Simulation summary

Crystal & Space group & Theory & Result \\
\hline
SrCu2BS4 & I-42m, tetragonal & HSE & size of the largest magnetic moment inside any copper atomic sphere 0.23 Bohr magnetons \\
Ag2Au4Zn3 & C2/m, monoclinic & r²SCAN & second-order elastic constant C11 165 GPa; second-order elastic constant C12 104 GPa; second-order elastic constant C13 104 GPa; second-order elastic constant C22 154 GPa; second-order elastic constant C23 123 GPa; second-order elastic constant C33 156 GPa \\